DFT results

| compound | symmetry | method | result |
|---|---|---|---|
| CaO8S2Sn | P-3m1 | r²SCAN | mean net atomic charge of Ca from Bader analysis 1.71 e; mean net atomic charge of Sn from Bader analysis 1.64 e; mean net atomic charge of S from Bader analysis 4.08 e; mean net atomic charge of O from Bader analysis -1.44 e |
| Zr-Zn-Al compound ZrZnAl | P-6m2 | r²SCAN | mean net atomic charge of Zr from Bader analysis 1.23 e; mean net atomic charge of Zn from Bader analysis -1.55 e; mean net atomic charge of Al from Bader analysis 0.33 e |
| UVN2 | Pnma | r²SCAN | mean net atomic charge of U from Bader analysis 1.97 e; mean net atomic charge of V from Bader analysis 1.38 e; mean net atomic charge of N from Bader analysis -1.68 e |
| Sr-Ca-Au compound SrCa2Au2 | P4/mbm | r²SCAN | mean net atomic charge of Sr from Bader analysis 0.90 e; mean net atomic charge of Ca from Bader analysis 1.34 e; mean net atomic charge of Au from Bader analysis -1.80 e |
| TaV5C3 (tantalum vanadium carbide) | C2/m | r²SCAN | mean net atomic charge of Ta from Bader analysis 1.05 e; mean net atomic charge of V from Bader analysis 1.03 e; mean net atomic charge of C from Bader analysis -2.07 e |
| Ru3AlGe2 (ruthenium aluminum germanide) | P4/mmm | r²SCAN | mean net atomic charge of Ru from Bader analysis -0.94 e; mean net atomic charge of Al from Bader analysis 2.05 e; mean net atomic charge of Ge from Bader analysis 0.39 e |
| Rb2CuIrCl6 (rubidium copper iridium chloride) | P-3m1 | r2SCAN+rVV10 | mean net atomic charge of Rb from Bader analysis 0.88 e; mean net atomic charge of Cu from Bader analysis 0.71 e; mean net atomic charge of Ir from Bader analysis 0.99 e; mean net atomic charge of Cl from Bader analysis -0.58 e |
| CsYMo2O8 (cesium yttrium molybdenum oxide) | P2/c | r²SCAN | mean net atomic charge of Cs from Bader analysis 0.92 e; mean net atomic charge of Y from Bader analysis 2.33 e; mean net atomic charge of Mo from Bader analysis 2.74 e; mean net atomic charge of O from Bader analysis -1.09 e |